the reaction Co(iPr-amd)2* → Co(CH3CH(CH3)NC(CH3)NC(CH3)CH3)(iPr-amd)* + H* on Co/Si-terminated CoSi(100) precovered with 1.9 N(CH3)2 per nm², 1.56 nm² cell, iPr-amd: N,N'-diisopropylacetamidinate by rev-vdW-DF2 (remark: the barrier may be far too high, as the path may not begin at the reactant's lowest pose) -> breaking C-H bond distance at the TS 1.51 angstrom, magnitude of the imaginary frequency at the transition state in the rigid-slab approximation 776 1/cm, net Bader charge on the adsorbate in the activated complex -1.64 e, ZPE correction to the forward barrier -0.17 eV
CH<sub>3</sub>CH<sub>2</sub>CH<sub>2</sub>CH<sub>2</sub>(ads) → CH<sub>3</sub>CH<sub>2</sub>CH<sub>2</sub>CH(ads) + H(ads) on Al/Cu-terminated η2-CuAl(001) in the b < c < a axis setting by rev-vdW-DF2 (remark: the barrier may be too low, as DFT didn't follow the whole path) -> breaking C-H bond distance at the TS 1.92 angstrom, magnitude of the imaginary frequency at the transition state in the rigid-slab approximation 563 1/cm, net Bader charge on the adsorbate in the activated complex -1.15 e, ZPE correction to the forward barrier -0.15 eV
the reaction Ti(C6H6)2* → Ti(cyclo[CCHCHCHCHCH])(C6H6)* + H* on Si-terminated C54-TiSi2(111) precovered with 13.2 H per nm², 1.82 nm² cell by rev-vdW-DF2 (remark: the layer has a lower arrangement that the search missed; the surface itself rearranges; counts from the reactant's rearranged layer; the search may have missed a lower arrangement of the layer; may include a further rebuilding of the surface) -> breaking C-H bond distance at the TS 1.48 angstrom, magnitude of the imaginary frequency at the transition state in the rigid-slab approximation 1257 1/cm, net Bader charge on the adsorbate in the activated complex -0.36 e, ZPE correction to the forward barrier -0.16 eV
reaction Rh(EtCp)(cod)* → Rh(cyclo[C(CHCH3)CHCHCHCH])(cod)* + H* on Rh(211), cod: 1,5-cyclooctadiene by rev-vdW-DF2 -> breaking C-H bond distance at the TS 1.56 angstrom, magnitude of the imaginary frequency at the transition state in the rigid-slab approximation 787 1/cm, net Bader charge on the adsorbate in the activated complex -0.22 e, ZPE correction to the forward barrier -0.14 eV
reaction Ni(CH2CHCH2)(Cp)* → Ni(CH2CHCH)(Cp)* + H* on Al-terminated NiAl(100) by rev-vdW-DF2 (remark: the barrier may be too low, as DFT didn't follow the whole path) -> breaking C-H bond distance at the TS 1.42 angstrom, magnitude of the imaginary frequency at the transition state in the rigid-slab approximation 634 1/cm, net Bader charge on the adsorbate in the activated complex -3.33 e, ZPE correction to the forward barrier -0.07 eV
reaction Ni(CH2CHCH2)(Cp)* → Ni(cyclo[CCHCHCHCH])(CH2CHCH2)* + H* on Ni/Si-terminated NiSi(111) precovered with 7.8 Ni per nm², simulation cell of 1.16 nm² in the surface plane by rev-vdW-DF2 -> breaking C-H bond distance at the TS 1.75 angstrom, magnitude of the imaginary frequency at the transition state in the rigid-slab approximation 812 1/cm, net Bader charge on the adsorbate in the activated complex -0.92 e, ZPE correction to the forward barrier -0.13 eV
surface dissociation step CH<sub>3</sub>CH<sub>2</sub>CH<sub>2</sub>CH* + * → CH<sub>3</sub>CH<sub>2</sub>CH<sub>2</sub>C* + H* on Co/Si-terminated CoSi<sub>2</sub>(110) by rev-vdW-DF2 -> breaking C-H bond distance at the TS 1.68 angstrom, magnitude of the imaginary frequency at the transition state in the rigid-slab approximation 931 1/cm, net Bader charge on the adsorbate in the activated complex -1.41 e, ZPE correction to the forward barrier -0.19 eV
reaction Co(CH3CH(CH2)CH3)(tmeda)Cl* → Co(CH3C(CH2)CH3)(tmeda)Cl* + H* on Al/Co-terminated CoAl(110), tmeda: tetramethylethylenediamine by rev-vdW-DF2 (remark: the barrier may be far too high, as the path may not begin at the reactant's lowest pose) -> breaking C-H bond distance at the TS 1.53 angstrom, magnitude of the imaginary frequency at the transition state in the rigid-slab approximation 896 1/cm, net Bader charge on the adsorbate in the activated complex -1.15 e, ZPE correction to the forward barrier -0.10 eV
reaction Ti(C6H6)2* → Ti(cyclo[CCHCHCHCHCH])(C6H6)* + H* on Si/Ti-terminated Ti5Si3(0001) by rev-vdW-DF2 (remark: the program warned about an electronic state) -> breaking C-H bond distance at the TS 1.43 angstrom, magnitude of the imaginary frequency at the transition state in the rigid-slab approximation 814 1/cm, net Bader charge on the adsorbate in the activated complex -1.07 e, ZPE correction to the forward barrier -0.17 eV
elementary step CH<sub>2</sub>NH<sub>2</sub>* + * → CHNH<sub>2</sub>* + H* on Ni<sub>2</sub>Al<sub>3</sub>(10-11) with Al termination by rev-vdW-DF2 -> breaking C-H bond distance at the TS 1.97 angstrom, magnitude of the imaginary frequency at the transition state in the rigid-slab approximation 364 1/cm, net Bader charge on the adsorbate in the activated complex -0.89 e, ZPE correction to the forward barrier -0.19 eV
Langmuir–Hinshelwood step cyclo[CCHCH<sub>2</sub>CHCCHCH<sub>2</sub>CH](a) + O(a) → cyclo[CCCH<sub>2</sub>CHCCHCH<sub>2</sub>CH](a) + OH(a) over Pt(111) by rev-vdW-DF2 -> breaking C-H bond distance at the TS 1.41 angstrom, d<sub>TS</sub>(H-O), forming bond 1.29 angstrom, magnitude of the imaginary frequency at the transition state in the rigid-slab approximation 1636 1/cm, net Bader charge on the adsorbate in the activated complex -0.61 e, ZPE correction to the forward barrier -0.17 eV
reaction Ru(Me-amd)2(CO)2* → Ru(CH3NC(CH3)NCH2)(Me-amd)(CO)2* + H* on Ru/Si-terminated CsCl-type RuSi(110), Me-amd: N,N'-dimethylacetamidinate by rev-vdW-DF2 (remark: the barrier may be too low, as DFT didn't follow the whole path) -> breaking C-H bond distance at the TS 1.75 angstrom, magnitude of the imaginary frequency at the transition state in the rigid-slab approximation 619 1/cm, net Bader charge on the adsorbate in the activated complex -0.91 e, ZPE correction to the forward barrier -0.21 eV